Compound  Case  Theory  Remark  Result
amorphous In-Ga oxide (In:Ga = 2:1)  O atom (bonded to 3 In and 1 Ga; 3.14 Å from the defect) at an O vacancy holding one H (charge +1; as H on metal; the missing O was bonded to 2 In and 2 Ga; nearest metals In at 1.9 Å, Ga at 2.0 Å, In at 2.1 Å, Ga at 2.9 Å and Ga at 3.6 Å)  r²SCAN  such values missed their lab check; a learned potential made the glass; includes a lasting rearrangement of the glass  quadrupole coupling C_Q of ¹⁷O 3.28 MHz; field-gradient asymmetry η 0.75
isolated Sn adatom at the B-type step (triangular microfacet) on Zn(0001)  -  r²SCAN+rVV10  this method missed its lab check on metal adatoms  adsorption energy at the step's foot, from the free atom (negative if bound) -3.487 eV
α-cristobalite SiO₂(101) with a single-silanol density of 4.9 nm⁻²  band of the symmetric Si-C stretch of CH3 bonded to Si (mixed with the symmetric Si-O stretch of O bonded to two Si; one mode per cell) at the reacting site before the step O-SiMe3* + Al2Me6 → O-Al2Me5* + SiMe4 (earlier: SiMe3(NMe2) binds at O-H and loses NMe2 as HNMe2), 1.6 nm² cell  r²SCAN+rVV10  -  mean length of the stretching bonds 1.860 Å; Cartesian force constant between the bond's two atoms (along the bond) 15.3 eV/Å²
AlH3(N(CH3)3) adsorbed on Al/Ir-terminated IrAl(110) precovered with 3.9 Al per nm²  1.02 nm² cell  optB88-vdW//rev-vdW-DF2  the same calculation in rev-vdW-DF2 missed its lab check on clean surfaces; the surface itself rearranges; it may split as it lands  change in adsorption energy from the clean surface (positive if weaker) 1.53 eV